1. IrCl3 adsorbed on Cl-precovered Ir(111) with 7.8 Cl atoms per nm², cell cross-section 1.03 nm^2: optB88-vdW//rev-vdW-DF2 (remark: the same calculation in rev-vdW-DF2 missed its lab check on clean surfaces; the layer rearranges into a higher form than its reference, and a lower one may exist; an adsorbed state may be short-lived; the search may have missed a lower arrangement of the layer) binding energy to the surface (negative if bound) -2.32 eV
2. hydroxylated anatase TiO2(001), with 4.7 terminal OH per nm², Cl atom (in ClHOTi; bonded to Ti) of the adsorbed product of the step (O)2TiCl2* + H2O → (O)2TiCl(OH)* + HCl (earlier: TiCl4 binds at O-H and loses Cl as HCl, then the grafted group loses Cl as HCl to another O-H), coverage 0.78 per nm²: r2SCAN ΔSCF on r2SCAN+rVV10 geometries (remark: its lab check passed, but had no case like this; the real surface's full reconstruction is left out; the product may have lower forms) Cl 2p3/2 core-level binding energy (CLBE, from the surface's pre-adsorption vacuum level, aligned to one measured peak) 204.21 eV
3. amorphous gallium-zinc oxide (1:1 Ga:Zn), O atom (bonded to 2 Ga and 1 Zn; 3.80 Å from the defect) at an O vacancy (charge 0; the missing O was bonded to 1 Ga and 2 Zn; nearest metals Ga at 1.4 Å, Zn at 1.5 Å, Zn at 1.8 Å, Ga at 3.3 Å and Ga at 3.4 Å): HSE06 on r2SCAN geometries (remark: such values missed their lab check; a learned potential made the glass) ¹⁷O quadrupole coupling constant (C_Q) 6.24 MHz
4. amorphous mixed oxide of indium, gallium and zinc in the atomic proportions 10:1:1, O atom (neighbours Ga at 1.92 Å (which has 3 O), In at 2.10 Å (6 O), In at 2.12 Å (6 O); 3.14 Å from the defect) at an O vacancy with one H 3.3 Å away (charge -1; as H on metal; the missing O was bonded to 2 Ga and 1 Zn; the metals nearest to the vacant site are Ga at 1.6 Å, In at 2.0 Å, Ga at 2.2 Å, Zn at 3.3 Å and In at 3.7 Å): LAK ΔSCF on r2SCAN geometries (remark: not checked against measurements; a learned potential made the glass; it may ionize in a larger cell; metals trap two of the electrons, and in HSE06 such forms are almost never as stable as charge +1; includes a lasting rearrangement of the glass; without the cell's charged background, about 0.2 eV higher per unit of positive charge) E_B(O 1s) − ⟨E_B(O 1s, defect-free film)⟩ -0.40 eV
5. bare monoclinic HfO2 (-111) slab, band of the antisymmetric C-H stretch of CH3 bonded to N (the 2nd highest in wavenumber of 3 such; 2 modes per cell) at the reacting site after the step SiMe2(NMe2)2 → SiMe2(NMe2)* + NMe2*, supercell cross-section 1.3 nm²: rev-vdW-DF2 (remark: such values missed their lab check in r2SCAN+rVV10; the product may have lower forms) harmonic freq. (intensity-weighted avg.) 2973 cm⁻¹
6. amorphous Ga-Zn oxide (Ga:Zn = 1:2), Zn atom (bonded to 5 O; 3.15 Å from the defect) at interstitial H (charge +1; as a hydroxyl; nearest metals Zn at 2.5 Å, Ga at 2.5 Å, Zn at 2.6 Å, Zn at 2.9 Å and Zn at 3.1 Å): r2SCAN meta-GGA (remark: not checked against measurements; a learned potential made the glass; without the cell's charged background, about 0.2 eV higher per unit of positive charge; with the core hole its sign may differ) initial-state Zn 1s core-level binding energy shift relative to the Zn average in the defect-free film 0.27 eV, initial-state contribution to the Zn 1s binding energy shift, referenced to the same atom with no defect present 0.08 eV
7. amorphous gallium-zinc oxide (2:1 Ga:Zn), O atom (bonded to 1 Ga and 2 Zn at 1.81 to 1.94 Å), sample 4, generated by quenching, no defect introduced: r2SCAN meta-GGA (remark: such values missed their lab check; a learned potential made the glass) ¹⁷O quadrupole coupling constant (C_Q) 5.20 MHz, EFG tensor asymmetry 0.70
8. theta-Al2O3, fluorine-gallium pair (F_O–Ga_Al), charge 0, spin 1/2, on the Al site with 4 O at a mean 1.77 Å and the O site with 3 Al at a mean 1.83 Å, about Cs symmetry, nucleus: Al with 6 O at 1.82 to 2.02 Å, 3.25 Å from the atom with the most spin, mean of 2 alike: HSE06 hybrid DFT (remark: this charge is never the stable one; the isotropic part lacks core polarization) a_iso(²⁷Al) 21.6 MHz, ²⁷Al anisotropic hyperfine constant b (A∥ = a + 2b) 1.09 MHz